Calculated properties

A neutral vacancy on the gold sublattice (4-fold site) in Ga₂Au₂Sr in P4/nmm (30 atoms per supercell) was studied in r²SCAN+SOC, where its density of states within about 0.4 eV of the Fermi level equals 0.435 states/eV per atom.

Within PBEsol, a neutral vacancy on the carbon sublattice (site 3 of 4) in ordered W₁.₅Mo₀.₅C in P2/m (36 atoms per supercell) is found to have a density of states within about 0.4 eV of the Fermi level of 0.497 states/eV per atom.

A neutral vacancy on the yttrium sublattice (next to 5 Bi and 1 Se) in Bi₄Y₅Se in I4/m (30 atoms per supercell) was studied in MGGAC, where its density of states within about 0.4 eV of the Fermi level equals 0.133 states/eV per atom.

Within r²SCAN, an indium substitutional on gallium in Ga₂PdCa₅ in Fmmm (1 in every 8 substituted) is found to have a density of states within about 0.4 eV of the Fermi level of 0.708 states/eV per atom.

Ni₂Hf₃Ge₃ in Cmcm was studied in HSE06, where its density of states within about 0.4 eV of the Fermi level equals 0.369 states/eV per atom, its shear modulus (Hill average) equals 89.30 GPa, its Young's modulus (Hill average) equals 227.1 GPa and its Poisson's ratio (Hill average) equals 0.272.

A cadmium substitutional on palladium in PdCoY₂C in P4/mmm (1 in every 6 substituted) was studied in HSE06, where its density of states within about 0.4 eV of the Fermi level equals 0.352 states/eV per atom.

An arsenic substitutional on phosphorus in rock-salt PuP (1 in every 16 substituted) was studied in LDA, where its density of states within about 0.4 eV of the Fermi level equals 2.945 states/eV per atom, its spin polarisation near the Fermi level equals 92.43 %, its net spin moment of the cell equals 77.3 μB and its largest spin moment on one atom equals 4.426 μB.

Within rMS-RPBEl, Ru substituting for Rh in Rh4GaAl3 in P4/mmm (1 in 16) is found to have a density of states within about 0.4 eV of the Fermi level of 0.263 states/eV per atom.

AgPd₃ in Cmmm was studied in HSE06, where its density of states within about 0.4 eV of the Fermi level equals 0.737 states/eV per atom.

Within HSEsol, GaIn₃P₂Sb₂ in R3m is found to have a density of states within about 0.4 eV of the Fermi level of 0.026 states/eV per atom.

Within LDA, Ti₃Sb in I4/mcm is found to have a density of states within about 0.4 eV of the Fermi level of 1.092 states/eV per atom.

A neutral Mg-on-Pt antisite in MgZr3Pt2PdAl2 in Cm (27-atom cell) was studied in r²SCAN, where its density of states within about 0.4 eV of the Fermi level equals 0.505 states/eV per atom.

Within PBEsol, a nickel substitutional on silicon in Co₂BaSi₂ in I4/mmm (1 in every 10 substituted) (remark: doubtful: this method may have relaxed the cell to another structure than the given one) is found to have a density of states within about 0.4 eV of the Fermi level of 0.694 states/eV per atom.

A neutral hydrogen interstitial in Hf₆O in R-3 (28 atoms per supercell) was studied in PBEsol, where its density of states within about 0.4 eV of the Fermi level equals 0.627 states/eV per atom.

Ag8PdZnAl2 in Cm (close pair) was studied in HISS, where its density of states within about 0.4 eV of the Fermi level equals 0.240 states/eV per atom.

Within WC, Zn substituting for Ga (2-fold site) in FeGa5 in I4/mcm (1 in 20) is found to have a density of states within about 0.4 eV of the Fermi level of 0.603 states/eV per atom, a spin polarisation near the Fermi level of -19.65 % and a largest spin moment on one atom of 0.677 μB.

Within r²SCAN, Ni₂Pt in C2/m is found to have a density of states within about 0.4 eV of the Fermi level of 1.095 states/eV per atom, a spin polarisation near the Fermi level of -69.81 % and a largest spin moment on one atom of 0.912 μB.

A bromine substitutional on sulfur (site 1 of 2) in PtLa₄SeS₂ in P2/m (1 in every 8 substituted) was studied in SCAN+rVV10, where its density of states within about 0.4 eV of the Fermi level equals 0.637 states/eV per atom.

Within HSE06, Sc4Se3S in Cmmm is found to have a density of states within about 0.4 eV of the Fermi level of 0.384 states/eV per atom.

A neutral ruthenium-on-cobalt antisite defect (next to 7 Si) in Co₅Ru₃Si₈ in R3 (32 atoms per supercell) was studied in r²SCAN, where its density of states within about 0.4 eV of the Fermi level equals 0.249 states/eV per atom, its spin polarisation near the Fermi level equals -20.75 %, its net spin moment of the cell equals 7.002 μB and its largest spin moment on one atom equals 0.975 μB.

Within PBEsol, InCuPd₂ in I4/mmm is found to have a density of states within about 0.4 eV of the Fermi level of 0.275 states/eV per atom.

A neutral Cu vacancy in CaCuSb in P63/mmc (24-atom cell) was studied in r²SCAN, where its density of states within about 0.4 eV of the Fermi level equals 0.154 states/eV per atom.

Within r²SCAN, P substituting for Bi in BaZn2Bi2 in I4/mmm (10% P) is found to have a density of states within about 0.4 eV of the Fermi level of 0.245 states/eV per atom.

Within MS-PBEl, AlGaInCoIr₂Ti₃ in Pm is found to have a density of states within about 0.4 eV of the Fermi level of 0.480 states/eV per atom, a spin polarisation near the Fermi level of 9.49 % and a largest spin moment on one atom of 0.560 μB.

Within HISS, a niobium substitutional on zirconium in ZrHfAsP in P6₃mc (1 in every 8 substituted) is found to have a density of states within about 0.4 eV of the Fermi level of 0.212 states/eV per atom.

Within PBEsol, a neutral strontium interstitial in IrRuSrO₆ in P312 (27 atoms per supercell) (remark: doubtful: the moment doesn't fit the electron count, so bands are partly filled on this k-mesh) is found to have a density of states within about 0.4 eV of the Fermi level of 0.579 states/eV per atom, a spin polarisation near the Fermi level of 5.78 %, a net spin moment of the cell of 4.72 μB and a largest spin moment on one atom of 0.875 μB.

La₂BaSe₃ in P-3m1 was studied in HSEsol, where its density of states within about 0.4 eV of the Fermi level equals 0.351 states/eV per atom.

Cr₃N₂ in R-3c was studied in PBEsol, where its density of states within about 0.4 eV of the Fermi level equals 0.998 states/eV per atom.

ordered Zr₀.₂₅Ti₀.₇₅Te₂ in R-3m was studied in r²SCAN+D3(BJ), where its density of states within about 0.4 eV of the Fermi level equals 0.420 states/eV per atom.

A niobium substitutional on cobalt in delafossite CoPdO₂ (25% Nb-doped) was studied in HSE06 (remark: doubtful: the average over energy may be far from the value at the Fermi level itself, and can even change the other way), where its density of states within about 0.4 eV of the Fermi level equals 0.121 states/eV per atom.

CrMoW₂N₄ in P-6m2 was studied in HSE06, where its density of states within about 0.4 eV of the Fermi level equals 0.423 states/eV per atom.

Within r²SCAN, La2FeGa10 in Fmmm (remark: not the ground state) is found to have a density of states within about 0.4 eV of the Fermi level of 0.288 states/eV per atom, a spin polarisation near the Fermi level of -19.58 % and a largest spin moment on one atom of 2.251 μB.